DFT results

When Zr3NiAl2N (space group Fd-3m) is calculated with r2SCAN, the shear modulus G is 115 GPa, the Young's modulus is 278 GPa, the Poisson's ratio ν is 0.21, the ρ is 6.12 g/cc, the bulk modulus B is 162 GPa and the universal anisotropy index (5G_V/G_R + K_V/K_R − 6) is 0.00.
When La3InAl intermetallic (space group Cmcm) is calculated with r2SCAN, the avg. Bader vol. (La) is 29.4 Å³, the avg. Bader vol. (In) is 35.5 Å³ and the avg. Bader vol. (Al) is 33.6 Å³.
We ran r2SCAN on Mg3Ni2Rh intermetallic (space group P-3m1) and found that its bandwidth of hyperbolic dispersion is 0.00 eV and its interband ε_2 averaged over 800–2500 nm is 40.
When the potassium sodium hydride KNa4H5 (space group C2/m) is calculated with r2SCAN, the electron effective mass along b is 0.38 m0, the electron effective mass along a direction 13° from [101] is 0.63 m0 and the electron effective mass along a direction 5° from [10−1] is 1.2 m0.
We ran HSE06 on Li4PbCoO6 (space group C2) and found that its calculated band gap E_g is 2.91 eV.
When Y2Rh3ZnGa4 intermetallic (space group P-4m2) is calculated with r2SCAN, the real part of the relative permittivity at 633 nm is -7.7 and the absorptive part ε_2 of the complex permittivity for 633 nm light is 12.
When Mg5AgZn2 intermetallic (space group I4/mcm) is calculated with r2SCAN, the shortest Zn–Zn distance is 2.50 Å, the nearest-neighbour Mg–Zn distance is 2.78 Å and the nearest-neighbour Mg–Ag distance is 2.91 Å.
When MnIBr2 (space group Cm) is calculated with r2SCAN+U+rVV10, the saturation magnetisation μ_0M_s is 0.39 T and the spin polarization ratio at the Fermi level is 100 %.